Calculated properties

r2SCAN+rVV10 gives a free-standing (010) film of 8 cation layers cut from brookite (Pbca) TiO2 (indexed on a 9.2 × 5.4 × 5.1 Å cell, bare) (remark: not checked against measurements) a ⟨d$_{bond}$⟩ in cation layer 1 from the surface (both faces averaged) of 1.873 Å, a ⟨d$_{bond}$⟩ in cation layer 2 from the surface (both faces averaged) of 1.932 Å, a ⟨d$_{bond}$⟩ in cation layer 3 from the surface (both faces averaged) of 1.940 Å and a ⟨d$_{bond}$⟩ in cation layer 4 from the surface (both faces averaged) of 1.942 Å.
r2SCAN+rVV10 predicts that Mn_4 cluster on the bare TiN(111) surface with Ti as the outermost layer (lowest form found, unreacted with the surface) (remark: this method missed its lab check; the slab's magnetism may be an artefact) has a per-atom dissociation energy of the supported cluster into isolated adatoms of 0.31 eV, a detachment energy of one atom to an isolated adatom of 0.38 eV, a per-atom atomisation energy of the adsorbed cluster into gas-phase atoms, leaving the clean slab of 3.36 eV and a fragmentation energy into adsorbed clusters of 2 and 2 atoms of 1.35 eV.
r2SCAN+rVV10//rev-vdW-DF2 predicts that Co(CH$_{2}$CHCH$_{2}$)(CO)$_{3}$ on Co/Si-terminated CoSi(100) in the presence of preadsorbed silicon (14.1 × 10¹⁴ atoms/cm²) (1.56 nm² cell) (remark: the same calculation in rev-vdW-DF2 missed its lab check on clean surfaces; the energy of spin polarization is rev-vdW-DF2's; an adsorbed state may be short-lived; the slab's lower magnetic state isn't used; it binds differently on the clean surface) has a ΔΔE_ads vs. clean surface (positive = weaker binding) of 1.72 eV.
PBEsol on HSE06 geometries gives the oxygen–vacancy complex (O$_\text{As}$–v$_\text{Ga}$) in zinc-blende GaAs (F-43m, No. 216) (charge 0, spin 1, about Cs symmetry, nucleus: O with 3 Ga at 2.00 Å, part of the defect, 4.43 Å from the atom with the most spin) a ¹⁷O Fermi contact term of -0.42 MHz, an anisotropic ¹⁷O hyperfine coupling constant b (A∥ = a + 2b) of 0.24 MHz, an oxygen-17 quadrupole coupling constant (QCC) of 7.18 MHz and a local spin population from Voronoi analysis of 0.006 electrons.